Computed values

## dimerized Si(100)-(2×1) with one terminal Si-Cl bond per dimer atom, etch step (*Si)2(*SiCl)SiCl → the surface without it + SiCl2(g) (SiCl2 leaving, with its neighbour's Cl; doped with As; As in place of a subsurface Si, two bonds from the site), lateral cell size: 1.18 nm²
r2SCAN+rVV10 results
remark: a state is metallic, and so sensitive to the k-mesh; the saddle covers only part of the step
ZPVE correction to the barrier height: -0.04 eV

## α-cristobalite SiO₂(101) with a single-silanol density of 4.9 nm⁻², reaction O-H* + SnI4 → O-SnI3* + HI (first ligand exchange), computational cell spanning 1.63 nm^2
r2SCAN+rVV10 results
ΔE_ZPE for the forward barrier from the adsorbed state: -0.08 eV
ZPE contribution to the barrier height measured from the separated reactants: -0.08 eV
ΔE_ZPE for reactant adsorption before reaction: 0.01 eV
change in zero-point energy from isolated reactants to isolated products: -0.15 eV

## Ge(100)-(2×1), with one H on each dimer atom, reaction Ge-H* + SiH(NMe2)3 → Ge-SiH(NMe2)2* + HNMe2 (ligand exchange on a hydrogen-ended surface), 1.28 nm² cell
r2SCAN+rVV10 results
zero-point correction to E_a from the adsorbed state: 0.14 eV
zero-point vibrational energy (ZPVE) correction to the TS energy, relative to the separated reactants: 0.15 eV
ΔE_ZPE of adsorption, prior to reaction: 0.01 eV
zero-point vibrational energy (ZPVE) correction to the reaction energy between separated reactants and separated products: 0.07 eV